adsorbate-free Cu2O(111), reaction Cu(CH3COO)* + H* (on O) → Cu vacancy holding 1 H + Cu(CH3COO)(g) at a top Cu atom (originally bonded to 1 O), 1.24 nm^2 surface supercell
functional: RPBE//r2SCAN+rVV10
remark: not checked against measurements; a state may be metastable; another spin state is close in energy; its electronic state is in doubt
energy required for desorption of the etch product: 2.37 eV

(110)-oriented CuCl surface, reaction Cu(CNCH3)* + Cl* → Cu vacancy + CuCl(CNCH3)(g) at a top Cu atom (originally bonded to 3 Cl), 1.60 nm^2 surface supercell
functional: ωB97M-V//r2SCAN+rVV10
remark: not checked against measurements; the whole slab distorted, so it may not be the real surface
energy required for desorption of the etch product: 2.11 eV

fluorinated wurtzite ZnO(10-10), with 11.9 F per nm², reaction Zn(N2H4)2* + 2 F* → Zn vacancy + ZnF2(N2H4)2(g) at a top Zn atom (originally bonded to 4 F and 1 O), 1.34 nm² cell
functional: ωB97M-V//r2SCAN+rVV10
remark: not checked against measurements; a state may be metastable; the surface is metastable, as it has a lower form
energy required for desorption of the etch product: 3.59 eV

(111) surface of rhodium with one adatom, reaction Rh(acac)* → Rh(acac)(g) at the added Rh atom (originally bonded to 3 Rh), 1.55 nm^2 surface supercell
functional: rev-vdW-DF2//r2SCAN+rVV10
remark: not checked against measurements; another spin state is close in energy; its electronic state is in doubt; r2SCAN+rVV10's magnetism here may be an artefact
energy required for desorption of the etch product: 3.85 eV

(100)-oriented HfF4 surface, reaction HfI3* + F* → Hf vacancy + HfFI3(g) at a top Hf atom (originally bonded to 6 F), 1.52 nm^2 surface supercell
functional: ωB97M-V//r2SCAN+rVV10
remark: not checked against measurements
energy required for desorption of the etch product: 2.98 eV

(110)-oriented ZnF2 surface, reaction Zn(CO)* + 2 F* → Zn vacancy + ZnF2(CO)(g) at a top Zn atom (originally bonded to 5 F), 1.65 nm^2 surface supercell
functional: HSE06-D3(BJ)//r2SCAN+rVV10
remark: not checked against measurements
energy required for desorption of the etch product: 3.91 eV

(001)-oriented CuCl2 surface, reaction Cu(CH3)* + Cl* → Cu vacancy + CuCl(CH3)(g) at a top Cu atom (originally bonded to 4 Cl), 1.67 nm^2 surface supercell
functional: HSE06-D3(BJ)//r2SCAN+rVV10
remark: not checked against measurements; a lower magnetic state may exist; a state may be metastable; an electron also moves, which the equation doesn't show; its electronic state is in doubt
energy required for desorption of the etch product: 2.88 eV

bare monoclinic HfO2(-111), reaction Hf(OCH3)4* + 4 H* (on O) → Hf vacancy holding 4 H + Hf(OCH3)4(g) at a top Hf atom (originally bonded to 6 O), 1.31 nm² cell
functional: RPBE//r2SCAN+rVV10
remark: not checked against measurements; a state may be metastable
energy required for desorption of the etch product: 0.33 eV

AlOF in the amorphous phase, reaction AlBr2* + F* → Al vacancy + AlFBr2(g) at a top Al atom (originally bonded to 4 F and 2 O), surface: rebuilt, cell area: 1.39 nm²
functional: rev-vdW-DF2//r2SCAN+rVV10
remark: not checked against measurements; a state may be metastable; one site of one small amorphous model
energy required for desorption of the etch product: 4.36 eV

(100) face of ZnCl2 in the δ phase, reaction Zn(HCOO)2* → Zn vacancy + Zn(HCOO)2(g) at a top Zn atom (originally bonded to 4 Cl), 1.82 nm^2 surface supercell
functional: r2SCAN+rVV10
remark: not checked against measurements
energy required for desorption of the etch product: 2.98 eV

(111) surface of iridium with one adatom, reaction IrCl2(PMe3)2* → IrCl2(PMe3)2(g) at the added Ir atom (originally bonded to 3 Ir), 1.59 nm^2 surface supercell
functional: rev-vdW-DF2//r2SCAN+rVV10
remark: not checked against measurements; a state may be metastable
energy required for desorption of the etch product: 4.07 eV

ScF3(100) (5-fold-coordinated site), reaction Sc(OCH3)3* → Sc vacancy + Sc(OCH3)3(g) at a top Sc atom (originally bonded to 5 F), 1.62 nm^2 surface supercell
functional: rev-vdW-DF2//r2SCAN+rVV10
remark: not checked against measurements; a state may be metastable; the vacancy's form may be peculiar to r2SCAN+rVV10
energy required for desorption of the etch product: 4.87 eV

YF3(010), reaction Y(HCOO)* + 2 F* → Y vacancy + YF2(HCOO)(g) at a top Y atom (originally bonded to 8 F), 1.66 nm² cell
functional: RPBE//r2SCAN+rVV10
remark: not checked against measurements
energy required for desorption of the etch product: 2.87 eV

chlorine-terminated m-HfO2(-111) with a Cl surface density of 9.2 nm⁻², reaction Hf(C2H5)3* + Cl* → Hf vacancy + HfCl(C2H5)3(g) at a top Hf atom (originally bonded to 4 O and 3 Cl), 1.31 nm^2 surface supercell
functional: rev-vdW-DF2//r2SCAN+rVV10
remark: not checked against measurements; includes the strain of a crowded layer; may include a rearrangement of the surface
energy required for desorption of the etch product: 1.30 eV

fluorinated α-Al2O3(0001) with 10.2×10¹⁴ F/cm², reaction Al(py)2* + 3 F* → Al vacancy + AlF3(py)2(g) (py = pyridine) at a top Al atom (originally bonded to 3 F and 3 O), surface: rebuilt, cell area: 1.37 nm²
functional: rev-vdW-DF2//r2SCAN+rVV10
remark: not checked against measurements; a state may be metastable; the starting site has a lower form; the surface has many rebuilt forms, and lower ones may exist
energy required for desorption of the etch product: 4.40 eV

α-AlF3(01-12) with one added AlF3 unit, reaction AlI* + 2 F* → AlF2I(g) at the added Al atom (originally bonded to 5 F), 1.92 nm² cell
functional: HSE06-D3(BJ)//r2SCAN+rVV10
remark: not checked against measurements
energy required for desorption of the etch product: 3.07 eV

(110) surface of molybdenum with one adatom, reaction Mo(CO)* → Mo(CO)(g) at the added Mo atom (originally bonded to 4 Mo), 1.75 nm^2 surface supercell
functional: RPBE//r2SCAN+rVV10
remark: not checked against measurements
energy required for desorption of the etch product: 5.60 eV

F-terminated bixbyite In2O3(111) (3.4 F nm⁻²), reaction In(NMe2)3* → In vacancy + In(NMe2)3(g) at a top In atom (originally bonded to 3 O and 3 F), 1.78 nm^2 surface supercell
functional: rev-vdW-DF2//r2SCAN+rVV10
remark: not checked against measurements; a state may be metastable
energy required for desorption of the etch product: 4.00 eV

bare NiO(100), reaction Ni(hfac)2* + 2 H* (on O) → Ni vacancy holding 2 H + Ni(hfac)2(g) at a top Ni atom (originally bonded to 5 O), 1.38 nm² cell
functional: rev-vdW-DF2//r2SCAN+rVV10
remark: not checked against measurements; a structure isn't fully relaxed; another spin state is close in energy; crowded by its periodic images
energy required for desorption of the etch product: 1.85 eV

(100)-oriented HfF4 surface, reaction Hf(OiPr)* + 3 F* → Hf vacancy + HfF3(OiPr)(g) at a top Hf atom (originally bonded to 6 F), 1.52 nm^2 surface supercell
functional: r2SCAN+rVV10
remark: not checked against measurements
energy required for desorption of the etch product: 4.15 eV

NiCl2(10-14) carrying one additional NiCl2 formula unit, reaction Ni(TMEDA)* + 2 Cl* → NiCl2(TMEDA)(g) (TMEDA = tetramethylethylenediamine) at the added Ni atom (originally bonded to 4 Cl), 1.44 nm^2 surface supercell
functional: r2SCAN+rVV10
remark: not checked against measurements
energy required for desorption of the etch product: 1.47 eV

LaCl3(10-10), reaction LaI* + 2 Cl* → La vacancy + LaCl2I(g) at a top La atom (originally bonded to 8 Cl), 1.96 nm² cell
functional: r2SCAN+rVV10
remark: not checked against measurements
energy required for desorption of the etch product: 5.00 eV

fluorinated (010)-oriented beta-phase Ga2O3, fluorine areal density 11.6×10¹⁴ cm⁻², reaction Ga(CH3)2* + F* → Ga vacancy + GaF(CH3)2(g) at a top Ga atom (originally bonded to 3 F and 2 O), 1.37 nm^2 surface supercell
functional: HSE06-D3(BJ)//r2SCAN+rVV10
remark: not checked against measurements; a state may be metastable; the surface is metastable, as it has a lower form
energy required for desorption of the etch product: 3.13 eV

fluorinated rutile SnO2(110) slab with 9.3 surface F per nm², reaction Sn(acac)4* → Sn vacancy + Sn(acac)4(g) at a top Sn atom (originally bonded to 5 O and 1 F), 1.29 nm^2 surface supercell
functional: r2SCAN+rVV10
remark: not checked against measurements; a state may be metastable; crowded by its periodic images; sensitive to the slab's thickness
energy required for desorption of the etch product: 2.92 eV

clean h-La2O3(0001), reaction LaCl3(PMe3)2* + 3 H* (on O) → La vacancy holding 3 H + LaCl3(PMe3)2(g) at a top La atom (originally bonded to 6 O), 1.20 nm^2 surface supercell
functional: RPBE//r2SCAN+rVV10
remark: not checked against measurements; a state may be metastable; the last uptake includes an O atom's return to its site
energy required for desorption of the etch product: 0.50 eV

FeCl2(10-14), reaction Fe(acac)2* → Fe vacancy + Fe(acac)2(g) at a top Fe atom (originally bonded to 5 Cl), 1.50 nm² cell
functional: HSE06-D3(BJ)//r2SCAN+rVV10
remark: not checked against measurements; includes a rearrangement of the surface; the vacancy's form may be peculiar to r2SCAN+rVV10
energy required for desorption of the etch product: 2.94 eV

F-terminated bixbyite Y2O3(111) (3.1 F nm⁻²), reaction Y* + 3 F* → Y vacancy + YF3(g) at a top Y atom (originally bonded to 3 O and 3 F), 1.94 nm^2 surface supercell
functional: rev-vdW-DF2//r2SCAN+rVV10
remark: not checked against measurements
energy required for desorption of the etch product: 7.87 eV

(0001) surface of ruthenium with one adatom, reaction RuCl2(PMe3)* → RuCl2(PMe3)(g) at the added Ru atom (originally bonded to 3 Ru), 1.57 nm^2 surface supercell
functional: r2SCAN+rVV10
remark: not checked against measurements; a state may be metastable; another spin state is close in energy; its electronic state is in doubt
energy required for desorption of the etch product: 4.32 eV

LaF3(0001), reaction La(HCOO)* + 2 F* → La vacancy + LaF2(HCOO)(g) at a top La atom (originally bonded to 9 F), 1.33 nm² cell
functional: r2SCAN+rVV10
remark: not checked against measurements
energy required for desorption of the etch product: 6.12 eV

(110)-oriented MgF2 surface, reaction Mg(hfac)* + F* → Mg vacancy + MgF(hfac)(g) at a top Mg atom (originally bonded to 5 F), 1.58 nm^2 surface supercell
functional: RPBE//r2SCAN+rVV10
remark: not checked against measurements
energy required for desorption of the etch product: 3.02 eV

fluorinated monoclinic ZrO2(-111), with 18.0 F per nm², reaction Zr(TMEDA)* + 4 F* → Zr vacancy + ZrF4(TMEDA)(g) (TMEDA = tetramethylethylenediamine) at a top Zr atom (originally bonded to already come out onto the surface, 6.4 Å from its site, and has 6 F), in a rebuilt form of the surface, 1.33 nm² cell
functional: ωB97M-V//r2SCAN+rVV10
remark: not checked against measurements; the surface has many rebuilt forms, and lower ones may exist; the surface is metastable, as it has a lower form
energy required for desorption of the etch product: 3.32 eV

(0001) surface of cobalt with one adatom, reaction Co(CO)4* → Co(CO)4(g) at the added Co atom (originally bonded to 3 Co), 1.31 nm^2 surface supercell
functional: RPBE//r2SCAN+rVV10
remark: not checked against measurements; a state may be metastable
energy required for desorption of the etch product: 1.27 eV